Calculated properties

* Au5CuBi [P4/mmm]: AM05 density of states N(E) averaged over approximately EF ± 0.4 eV 0.351 states/eV per atom
* monoclinic Sn6Pb6S8Te3Se [Cm, monoclinic]: DFT (PBEsol) average distance between Se and its 6 nearest neighbours 3.008 Å, average distance between Te and its 6 nearest neighbours 3.126 Å
* Mg5Pd6Sn [P2/m], (001) surface, 13.2 Å film: DFT (PBEsol) calculated band gap 0.00 eV
* monoclinic Al9Ga6As2P10Sb3 [C2, monoclinic], close pair: PET-OMat-S+D3(BJ) (machine-learned potential) defect–defect interaction energy (negative if attractive) 0.054 eV
* UOSe [P4/nmm], (100) surface, 7.6 Å film: DFT (PBEsol) (remark: doubtful) density of states N(E) averaged over approximately EF ± 0.2 eV 1.881 states/eV per atom, spin polarization ratio near the Fermi energy 99.53 %
* HfPd9Sn2 [P4/mmm], neutral Pd vacancy (site 1 of 4), 24-atom cell, from the pure elements: HSE06 hybrid DFT (remark: doubtful: it includes the strain energy of another functional's geometry) E_form 2.43 eV
* Al6Ta, (101) surface slab, about 8 Å thick ({771} on the underlying cubic axes): HSEsol calculated band gap 0.00 eV
* ScTi3In3 [P63/m], (0001) surface, 7.0 Å film: DFT (PBEsol) surface energy σ 1.37 J m⁻²
* monoclinic BiMnS2Br [C2/m, monoclinic], neutral Mn monovacancy (next to 4 Br and 2 S), 30-atom cell: DFT (PBEsol) (remark: not the ground state) calculated E_LUMO − E_HOMO 0.000 eV
* monoclinic ordered Sc0.75Ga0.25N(010) [C2/m, monoclinic], 4.7 Å film: HSE06 hybrid DFT CBM depth below vacuum 2.60 eV
* rhombohedral double perovskite TaBiBa2O6, Lu-on-Ta substitution, 1 in 4: DFT (PBEsol) (remark: doubtful) net spin magnetic moment per cell 0.166 Bohr magnetons, highest spin magnetic moment among all atomic sites 0.015 Bohr magnetons
* monoclinic Y2C3N6 [C2/m, monoclinic], Al-on-C substitution (site 1 of 2), 1 in 9: r2SCAN meta-GGA net spin magnetic moment per cell 1 Bohr magnetons, highest spin magnetic moment among all atomic sites 0.568 Bohr magnetons
* trigonal Ag3MgCa2 [P-3m1, trigonal]: PET-OMAD-S (machine-learned potential) lowest optical phonon frequency at Γ (imaginary shown as negative) 23.57 cm-1
* tetragonal GaAg2BaGe(100) [P4/nmm, tetragonal], 9.1 Å film: r2SCAN-L WF 3.48 eV
* Er4Co4BC3 [Fmmm]: DFT (PBEsol) magnetization M 1.10 Bohr magnetons per atom
* orthorhombic GaLa2Si3 [Fmmm, orthorhombic], K-on-La substitution (next to 4 Ga and 8 Si), 12.5% K: r2SCAN meta-GGA density of states N(E) averaged over approximately EF ± 0.4 eV 0.494 states/eV per atom